{"formula": "anatase TiO2", "sg": "I41/amd", "case": "N on O's site, net spin 2 μB at charge +3 and 1 μB at charge +2, in a metastable form at charge +2", "xc": "DFT-r2SCAN", "remark": "one charge is never the lowest (negative U); the host also self-traps holes; such barriers missed their lab check, and real ones can be far lower", "Eb (Marcus), hole capture, q = +2 [eV]": 0.01}
{"formula": "C", "sg": "Fd-3m", "case": "Mg on C's site next to a vacancy of C, net spin 1 μB at charge +1 and 0 μB at charge 0", "xc": "HISS", "remark": "the spin is unsure; may be a broken-symmetry spin state; such barriers missed their lab check, and real ones can be far lower", "Eb (Marcus), hole capture, q = 0 [eV]": 0.29}
{"formula": "α-quartz SiO2", "sg": "#154", "case": "oxygen divacancy (V_{O}–V_{O}), spin magnetic moments of 1 and 0 μB in charge states +3 and +2, respectively, metastable in charge state +2", "xc": "DFT-r2SCAN", "remark": "one charge is never the lowest (negative U); an unsure charge correction; one vibration describes it poorly; such barriers missed their lab check, and real ones can be far lower", "Marcus barrier for electron capture in charge state +3 [eV]": 1.17, "classical activation energy for hole capture at charge +2, from the CC diagram [eV]": 0.14, "Eb (Marcus), hole capture, q = +2 [eV]": 0.13}
{"formula": "GaAs", "case": "H-vacancy pair (H_{i}–V_{As}), net moment 0 μB in the 0 state and 1 μB in the -1 state, metastable atomic configuration in the 0 and -1 states", "xc": "DD-r2SCAN", "remark": "one charge is never the lowest (negative U); from an extrapolated curve; such barriers missed their lab check, and real ones can be far lower", "Marcus barrier for electron capture in charge state 0 [eV]": 0.03}
{"formula": "GaN", "case": "vacancy-In pair (V_{Ga}–In_{Ga}), spin magnetic moments of 2 and 1 μB in charge states -1 and -2, respectively, metastable in charge state -2", "xc": "DFT-HSE06", "remark": "the carrier changes its orbital on the way; such barriers missed their lab check, and real ones can be far lower", "Marcus barrier for electron capture in charge state -1 [eV]": 0.29, "Eb (Marcus), hole capture, q = -2 [eV]": 0.79}
{"formula": "alpha-Al2O3", "sg": "R-3c", "case": "Co on Al's site, net spin 2 μB at charge 0 and 3 μB at charge -1, in a metastable form at charge 0", "xc": "DFT-r2SCAN", "remark": "a lower electronic state was found; such barriers missed their lab check, and real ones can be far lower", "Eb (Marcus), hole capture, q = -1 [eV]": 0.24}
{"formula": "InGaZnO4", "sg": "#10", "case": "vacancy-Hf pair (V_{Ga}–Hf_{In}), ordered cation arrangement, at the In site with 6 O nearest neighbours, mean distance 2.19 Å, net magnetization 3 μB in charge state +3 and 2 μB in charge state +2", "xc": "HISS", "remark": "the same atoms are lower as another defect; the spin is unsure; an unsure charge correction; such barriers missed their lab check, and real ones can be far lower", "Marcus barrier for electron capture in charge state +3 [eV]": 0.52, "classical activation energy for hole capture at charge +2, from the CC diagram [eV]": 0.01, "Eb (Marcus), hole capture, q = +2 [eV]": 0.02}
{"formula": "MgO", "case": "C-for-O substitution (C_{O}), total spin moment of 1 μB in the -1 charge state and 0 μB in the -2 charge state", "xc": "DD-r2SCAN", "remark": "from an extrapolated curve; such barriers missed their lab check, and real ones can be far lower", "Marcus barrier for electron capture in charge state -1 [eV]": 0.32}
{"formula": "AlN", "case": "vacancy-C pair (V_{Al}–C_{N}), spin magnetic moments of 0 and 1 μB in charge states 0 and -1, respectively, metastable in charge state -1", "xc": "DD-r2SCAN", "remark": "it has rearranged away from the named sites; one charge is never the lowest (negative U); the same atoms are lower as another defect; such barriers missed their lab check, and real ones can be far lower", "Marcus barrier for electron capture in charge state 0 [eV]": 0.34}
{"formula": "HfZrO4", "sg": "Pc", "case": "Al on Zr's site next to interstitial H, net spin 0 μB at charge 0 and 1 μB at charge -1", "xc": "HISS", "remark": "one charge is never the lowest (negative U); from an extrapolated curve; such barriers missed their lab check, and real ones can be far lower", "Marcus barrier for electron capture in charge state 0 [eV]": 0.09}
{"formula": "4H-SiC", "case": "H-Cl pair (H_{i}–Cl_{C}), quasi-cubic C site, spin moment 0 μB in charge state +2 and 1 μB in charge state +1", "xc": "DFT-HSE06", "remark": "such barriers missed their lab check, and real ones can be far lower", "Eb (Marcus), hole capture, q = +1 [eV]": 1.47}
{"formula": "Si2N2O", "sg": "Cmc21", "case": "Bi on Si's site, net spin 1 μB at charge 0 and 0 μB at charge -1", "xc": "HISS", "remark": "other motions may carry the capture; such barriers missed their lab check, and real ones can be far lower", "Marcus barrier for electron capture in charge state 0 [eV]": 2.22}
{"formula": "A-type La2O3", "case": "Co-for-La substitution (Co_{La}), total spin moment of 5 μB in the +1 charge state and 4 μB in the 0 charge state", "xc": "DFT-r2SCAN", "remark": "such barriers missed their lab check, and real ones can be far lower", "Marcus barrier for electron capture in charge state +1 [eV]": 1.60}
{"formula": "Si", "case": "Zn-Sb pair (Zn_{Si}–Sb_{Si}), total spin moment of 1 μB in the 0 charge state and 0 μB in the -1 charge state", "xc": "DD-r2SCAN", "remark": "the carrier changes its orbital on the way; such barriers missed their lab check, and real ones can be far lower", "Marcus barrier for electron capture in charge state 0 [eV]": 1.52, "Eb (Marcus), hole capture, q = -1 [eV]": 0.11}
{"formula": "antiferrodistortive SrTiO3", "case": "Mg-for-Ti substitution (Mg_{Ti}), total spin moment of 1 μB in the -1 charge state and 0 μB in the -2 charge state", "xc": "DFT-HSE06", "remark": "one charge is never the lowest (negative U); depends on the cell's size; may include a distortion of the host itself; from an extrapolated curve; such barriers missed their lab check, and real ones can be far lower", "Marcus barrier for electron capture in charge state -1 [eV]": 0.69, "classical activation energy for hole capture at charge -2, from the CC diagram [eV]": 0.16, "Eb (Marcus), hole capture, q = -2 [eV]": 0.19}
{"formula": "β-Si3N4", "sg": "P63/m", "case": "Ti on Si's site next to interstitial H, net spin 0 μB at charge -1 and 1 μB at charge -2", "xc": "HISS", "remark": "such barriers missed their lab check, and real ones can be far lower", "Marcus barrier for electron capture in charge state -1 [eV]": 0.30}
{"formula": "bixbyite In2O3", "sg": "Ia-3", "case": "vacancy of In next to a vacancy of O, on the In site with 6 O neighbours at a mean 2.19 Å, net spin 1 μB at charge 0 and 0 μB at charge -1", "xc": "DFT-HSE06", "remark": "one charge is never the lowest (negative U); the host also self-traps holes; such barriers missed their lab check, and real ones can be far lower", "Eb (Marcus), hole capture, q = -1 [eV]": 0.02}
{"formula": "CdTe", "case": "Sb-for-Cd substitution (Sb_{Cd}), total spin moment of 0 μB in the +1 charge state and 1 μB in the 0 charge state", "xc": "HISS", "remark": "other motions may carry the capture; one vibration describes it poorly; from an extrapolated curve; such barriers missed their lab check, and real ones can be far lower", "Eb (Marcus), hole capture, q = 0 [eV]": 0.14}
{"formula": "AlAs", "case": "As-site vacancy (V_{As}), total spin moment of 1 μB in the +2 charge state and 0 μB in the +1 charge state", "xc": "DFT-HSE06", "remark": "one charge is never the lowest (negative U); from an extrapolated curve; such barriers missed their lab check, and real ones can be far lower", "Eb (Marcus), hole capture, q = +1 [eV]": 0.09}
{"formula": "zincblende SiGe", "case": "germanium divacancy (V_{Ge}–V_{Ge}), alloy with ordered site occupancy, spin-only moment 0 μ_B at charge state 0, 1 μ_B at charge state -1", "xc": "DFT-HSE06", "remark": "the same atoms are lower as another defect; the spin is unsure; may be a broken-symmetry spin state; other motions may carry the capture; such barriers missed their lab check, and real ones can be far lower", "Marcus barrier for electron capture in charge state 0 [eV]": 0.42}